With DFT-PBEsol, we obtain for a (0001) surface slab of alumina (~9 Å thick) an EA of 1.82 eV. With PET-MAD-S 1.6 (machine-learned potential), we obtain for the V_Pt⁰ defect in PtCuAl3 (No. 156) (30-atom cell, chemical potentials of the pure elements) a ΔEf of 3.62 eV. With DFT-PBE, we obtain for the Ga_Sn defect in ordered Sn0.125Ge0.875 (No. 160) (1 out of 4) (remark: doubtful: it includes the strain energy of another functional's geometry) an energy of substitution of -0.33 eV. With DFT-PBE, we obtain for the (100) face of Ru2CoCuAl2 (No. 65) (8.2 Å thick film) an average nearest-neighbor distance ⟨dNN⟩ of 2.525 angstrom, a height difference between the highest and lowest nuclei in the film of 6.415 angstrom and a shortest nearest-neighbor distance of 2.474 angstrom. Calculations on Hf2ZrTiCl12 (No. 162) with r2SCAN+D3(BJ) yield a density of states within about 0.4 eV of the Fermi energy of 0.250 states/eV per atom. Calculations on the (100) face of Au5CuSn6 (No. 12) (6.6 Å thick film) with DFT-PBEsol yield an electron work function of 4.55 eV. Calculations on the H_i⁰ defect in HfAl (No. 123) (cell size N_atoms = 32) with DFT-PBE yield a density of states within about 0.4 eV of the Fermi energy of 0.685 states/eV per atom. With DFT-PBEsol, we obtain for the (11-20) surface of NaMoO2 (R-3m) (8.5 Å film) a density of states within about 0.2 eV of the Fermi energy of 0.367 states/eV per atom. Calculations on S substituting for As in Sb3AsSe3 (R3m) (1 in 4) with DFT (LDA) (remark: doubtful) yield a total magnetic moment per cell of 0.145 Bohr magnetons and a max. atomic spin moment ms of 0.019 Bohr magnetons. Calculations on the Cl_Te defect in ordered Mg0.5Zn0.5Te (No. 115) (1 out of 16) with DFT (r2SCAN) yield a unit-cell edge length a of 4.447 angstrom, a lattice constant c of 6.317 angstrom, an average distance from the impurity site to the 4 nearest atoms of 2.827 angstrom and a volume change per atom of 0.498 %. With DFT-PBEsol, we obtain for the V_C⁰ defect in Ti3NbCN3 (No. 160) (32-atom cell, chemical potentials of the pure elements) a ΔEf of 0.95 eV. With DFT (r2SCAN), we obtain for the V_N⁰ defect (site 8 of 8) in ZrSi2N4 (No. 6) (cell size N_atoms = 28) (remark: doubtful) a total magnetic moment per cell of 0.500 Bohr magnetons and a max. atomic spin moment ms of 0.045 Bohr magnetons. With DFT-PBEsol, we obtain for the V_La⁰ defect (site 1 of 3) in La4Se3O4 (No. 38) (33-atom cell, chemical potentials of the pure elements) (remark: doubtful) a ΔEf of 9.93 eV. With DFT-PBEsol, we obtain for the (11-20) face of ordered W0.25Mo0.75N (No. 187) (7.1 Å thick film) a calculated band-gap energy of 0.00 eV. With DFT-PBEsol, we obtain for CaMgTe2 (No. 156) (remark: doubtful) a hole eff. mass (directional harmonic avg.) of 1.154 mₑ. With DFT-PBEsol, we obtain for the V_Ge⁰ defect in ordered CoGe0.25Si0.75 (No. 146) (cell size N_atoms = 32) an average nearest-neighbor outward relaxation at the defect site of -0.046 angstrom and a maximum change in position of a host atom of 0.113 angstrom. With DFT-PBE, we obtain for InGaO3 (No. 161) (remark: doubtful: it includes the strain energy of another functional's geometry) an enthalpy of formation of -1.60 eV per atom. With DFT-PBEsol, we obtain for Hf2CH (No. 166) an enthalpy of formation of -0.73 eV per atom. Calculations on the N_O defect in scheelite-type calcium selenate (1 out of 16) with DFT-PBEsol yield an energy of substitution of 4.66 eV. With DFT-PBE, we obtain for the Sb_Te defect in rocksalt strontium telluride (No. 225) (1 out of 16) (remark: doubtful) a total magnetic moment per cell of 0.250 Bohr magnetons and a max. atomic spin moment ms of 0.106 Bohr magnetons. With hybrid DFT (HSE06), we obtain for the (100) face of BeZnSnGeP4 (No. 82) (13.5 Å thick film) an IP of 5.22 eV. Calculations on the (010) face of Hg2ZnTe3 (No. 44) (6.9 Å thick film) with PBE+D3 yield a calculated band-gap energy of 1.38 eV. With SevenNet-0 (machine-learned potential), we obtain for Al5N2P2As (No. 160) (remark: without LO-TO splitting) an ω_max(Γ) of 692 cm^-1. With r2SCAN+D3(BJ), we obtain for a 2D sheet of B4N3P (No. 166) (2L) a cleavage energy of 0.30 J/m². With SevenNet-l3i5 (machine-learned potential), we obtain for ordered W0.5Mo0.5O3 (No. 99) a V/N of 14.5 Å³ per atom. With DFT-PBEsol, we obtain for the (010) face of α-gallium (3.8 Å thick film) an average nearest-neighbor distance ⟨dNN⟩ of 2.628 angstrom, a height difference between the highest and lowest nuclei in the film of 1.349 angstrom and a shortest nearest-neighbor distance of 2.628 angstrom. With PET-OMat-S (machine-learned potential), we obtain for the (10-10) face of NiFe (No. 166) (5.8 Å thick film) a surface formation energy of 2.34 J/m². Experiment gives bulk GeO2 (rutile, P42/mnm) a band gap of 4.68 eV. Calculations on the (101) surface of rutile GeO2 (P42/mnm) (4.8 Å film) with DFT (LDA) yield a calculated band-gap energy of 3.38 eV. Calculations on the Si_Ga defect (site 2 of 2) in defect chalcopyrite cadmium thiogallate (25% Si substitution) with DFT-PBEsol yield a unit-cell edge length a of 5.706 angstrom, a lattice constant c of 9.708 angstrom, an average distance from the impurity site to the 4 nearest atoms of 2.176 angstrom and a volume change per atom of 0.746 %. With PBE+D3(BJ), we obtain for a 2D sheet of ordered Cd0.75Zn0.25Cl2 (No. 12) (2L) a calculated min. direct gap of 3.766 eV. With DFT (r2SCAN), we obtain for K2MgZnF6 (No. 225) (remark: doubtful) a hole eff. mass (directional harmonic avg.) of 4.761 mₑ. Calculations on a (100) surface slab of dicopper antimonide (≈8 Å thick, Cu → Au substitution at the outermost Cu sites) with DFT (LDA) yield a density of states within about 0.2 eV of the Fermi energy of 0.323 states/eV per atom.